First-principles data

## the reaction POF3* → PF3* + O* on Rh(100)
optB88-vdW//rev-vdW-DF2 results
remark: not checked against measurements
energy change of the surface reaction, each species adsorbed on its own: -0.45 eV

## (Er, Ta) co-doped anatase TiO2 (1 Er_Ti + 1 Ta_Ti in 16 f.u.), minimum-energy configuration among those examined, no residual stress, sp. gr. P1, anatase parent-cell axes (a ≤ b), monodomain at constant strain and 0 K
DFT (LDA) results
remark: the same calculation in r2SCAN+rVV10 missed its lab check; the cell is polar, so this may be a frozen ferroelectric's response
lowest principal static dielectric constant: 26.0
intermediate principal value of the static permittivity tensor: 56.9
largest principal zero-frequency dielectric constant: 61.6

## mono-Br-terminated Ge(100)-(2×1) (one Br bonded to each dimer atom), etch step (*Ge)GeBr3 + F(g) → *Ge• + GeBr3F(g) (F• breaking the last Ge-Ge back bond; once the site has reacted with 2 Br2), 1.28 nm² surface cell
rev-vdW-DF2//r²SCAN+rVV10 results
remark: not checked against measurements; includes the strain of a crowded layer
adsorption energy of the reactant in the initial state, negative when bound: -1.30 eV

## isolated slab of 6 cation layers cleaved from bulk rutile SnO2 (P42/mnm) along the (100) plane, 2×1 surface unit cell, area 30 Å², NH3 adsorbed on both sides, 2 on each
PBEsol on r²SCAN+rVV10 geometries results
remark: not checked against measurements; sensitive to the arrangement of H
absolute difference in E_vac between the top and bottom surfaces: 0.02 eV

## the gas-phase dissociation Zr(NMe2)3(OSiH3)⁺ → Zr(NMe2)3 + SiH3O⁺ (rearranged)
ωB97M-V//ωB97X-D3(BJ) results
remark: not checked against measurements
reaction energy for dissociation at 0 K: 4.93 eV

## 4H-SiC (P63mc), F on C's site next to Ge on Si's site, 4H polytype, charge +1, on the C site with 4 Si at 1.89 Å and the Si site with 4 C at 1.89 to 1.90 Å, atom: C with 3 Si at 1.88 to 1.91 Å and 1 Ge at 2.05 Å, 2.0 Å from the defect
DFT (r2SCAN) results
ground-state partial charge on carbon from Bader analysis: -2.42 e
shift in the QTAIM atomic charge of C from its value in the defect-free crystal: 0.35 e

## gas-phase dissociative ionization e⁻ + ZnCl2(SMe2) → ZnCl2⁺ + Me2S + 2 e⁻
CCSD(T)//ωB97X-D3(BJ) results
remark: not checked against measurements
reaction threshold energy from thermochemistry at 0 K: 12.52 eV

## P substituting for Si at the coincidence interface of tetragonal WSi2(110) with Si-terminated 3C-SiC(111), areal solute density 1/0.71 nm⁻², commensurate 4:9 surface cells, θ = 0.2°, ε(SiC) = -1.7%, -2.5%
DFT-PBEsol results
remark: the same calculation in r2SCAN missed its lab check; an idealized interface, with no sites tried inside the SiC
solute-induced change in the work of separation per solute atom in the Rice-Wang model, solute on the WSi2 side after fracture (negative = embrittling): 0.39 eV

## the reaction Al(CH3)2Cl* + ZrCl4* → Al(CH3)2Cl2* + ZrCl3* on Al-terminated D023-ZrAl3(110)
harmonic transition-state theory on r²SCAN+rVV10//rev-vdW-DF2 results
remark: the same calculation in rev-vdW-DF2 missed its lab check on barriers; the saddle is only one stage's, and another may be higher; DFT didn't follow the whole path
common logarithm of the rate constant of the forward reaction in s⁻¹ per site, at 200 °C and unit coverages: -1.6
common logarithm of the rate constant of the forward reaction in s⁻¹ per site, at 300 °C and unit coverages: 1.1
common logarithm of the rate constant of the forward reaction in s⁻¹ per site, at 400 °C and unit coverages: 3.0
common logarithm of the rate constant of the back reaction in s⁻¹ per site, at 300 °C and unit coverages: 8.8

## dissociation of adsorbed SiCl3F into adsorbed SiCl2F and Cl on the Co/Si-terminated CoSi2(110) surface
harmonic transition-state theory on r²SCAN+rVV10//rev-vdW-DF2 results
remark: the same calculation in rev-vdW-DF2 missed its lab check on barriers
log10 k_fwd (s⁻¹) at 200 °C: 6.5
log10 k_fwd (s⁻¹) at 300 °C: 7.5
log10 k_fwd (s⁻¹) at 400 °C: 8.2
common logarithm of the rate constant of the back reaction in s⁻¹ per site, at 300 °C and unit coverages: -1.3
log10 of the reactive sticking coefficient at 300 °C: -4.7

## m-ZrO2(-111) fluorinated to 18.0 F per nm², ligand transfer F* + AlCl(CH3)2 → Cl* + AlF(CH3)2, which hands Cl to a top Zr atom (originally bonded to 5 F and 3 O; already with 1 Cl in place of as many F), 1.33 nm² surface cell
ωB97M-V//r²SCAN+rVV10 results
remark: r2SCAN+rVV10 missed its lab check on barriers; a lower path may exist; the starting surface has a lower form; the surface is metastable, as it has a lower form
activation energy from the adsorbed state: 0.76 eV
E_TS − E_separated reactants: -0.73 eV
E_a,rev (from the adsorbed products): 0.23 eV

## aqueous conversion of [La(C5H7O2)(OH)(H2O)4]⁺ (distorted pentagonal bipyramidal, singlet, ligand bound by 2 carbonyl O) to [La(C5H7O2)(OH)(H2O)2]⁺ (trigonal bipyramidal, singlet, ligand bound by 2 carbonyl O), balanced by liquid water; ligand, in any protonation state: acetylacetonate
PBE0-D3(BJ)/SMD//B3LYP-D4 with no outer waters results
remark: not checked against measurements
standard-state Gibbs free energy change (25 °C): -4.8 kJ mol⁻¹

## MoO2Cl2 adsorbed on the clean anatase TiO2(001) surface, 0.78 intact molecules per nm²
r²SCAN+rVV10 results
remark: not checked against measurements; partly dissociated, with a bond stretched by over 18%; the real surface's reconstruction is left out; the surface is metastable, as it has a lower form; a bond of the surface opens
binding energy to the surface (negative if bound): -3.67 eV

## anatase polymorph of TiO2 doped substitutionally with 1 Lu (for Ti) and interstitially with 1 H per 16 formula units, relaxed to zero stress, lowest-energy configuration sampled
r²SCAN+rVV10 results
remark: this method missed its lab check; the rutile cell can't hold a distortion that may lower it; these methods wrongly put other TiO2 phases below rutile
total energy with respect to the rutile phase: 8.2 meV per formula unit

## alpha-Al2O3 (R-3c), interstitial Pt, net spin 1 μB at charge -1 and 0 μB at charge -2, in a metastable form at charge -2
hybrid DFT (HSE06) results
remark: one charge is never the lowest (negative U); such values missed their lab check
E_rel (q = -1, from the q = -2 geometry): 1.44 eV
Huang-Rhys parameter for charge state -1, from the relaxed geometry of charge state -2: 44
effective mode energy in charge state -1, one-dimensional -1/-2 configuration coordinate: 26 meV
E_rel (q = -2, from the q = -1 geometry): 1.63 eV
Huang-Rhys parameter for charge state -2, from the relaxed geometry of charge state -1: 32
effective mode energy in charge state -2, one-dimensional -1/-2 configuration coordinate: 43 meV

## CH2CH2OH adsorbed on Ru(0001) precovered with 2.5 acac per nm², 1.59 nm² cell, acac: acetylacetonate
RPBE//rev-vdW-DF2 results
remark: the same calculation in rev-vdW-DF2 missed its lab check on clean surfaces
ΔE_f (vs. CH4(g), H2O(g), H2(g)): 2.79 eV